Simulation summary

cubic ordered Ga0.875Al0.125As in F-43m, cubic, Sr(Al) defect, alloy with ordered site occupancies / HSE06 (remark: may be too deep; not checked against measurements) / 300 K emission peak width (FWHM) for capture of a CBM electron by the 0 charge state: 0.26 eV
cubic ordered In0.25Al0.75As in P-43m, cubic, Ta(i) defect, alloy with ordered site occupancies / HSE06 (remark: a lower state may be missing; this method missed its lab check on levels) / photoluminescence linewidth at room temperature for recombination of a valence-band hole with the defect in charge state +1: 0.24 eV
MgZnSe2 in P-4m2, Sb on Zn's site, an ordered alloy / DD-RSH-CAM / photoluminescence linewidth at room temperature for recombination of a valence-band hole with the defect in charge state 0: 0.49 eV
Aurivillius-phase SrBi2Ta2O9 in Cmc21, orthorhombic, Li(Sr) defect / DD-RSH-CAM (remark: a charge may not be stable; this method missed its lab check on levels) / 300 K emission peak width (FWHM) for capture of a CBM electron by the 0 charge state: 0.75 eV
rhombohedral BaTiO3 in R3m, Y on Ba's site / HSE06 (remark: not converged with the cell's size; this method missed its lab check on levels) / photoluminescence linewidth at room temperature for recombination of a valence-band hole with the defect in charge state 0: 0.69 eV
sphalerite-type CdTe, Pd(i) defect / HSE06 (remark: a lower state may be missing; this method missed its lab check on levels) / 300 K emission peak width (FWHM) for capture of a CBM electron by the +1 charge state: 0.24 eV
Mg3CdTe4 in P-43m, Pb on Cd's site, an ordered alloy / HSE06 / 300 K emission peak width (FWHM) for capture of a CBM electron by the +1 charge state: 0.31 eV
Al4Sb3As in P-43m, Pb on Al's site, an ordered alloy / DD-RSH-CAM (remark: this method missed its lab check on levels) / photoluminescence linewidth at room temperature for recombination of a valence-band hole with the defect in charge state 0: 0.22 eV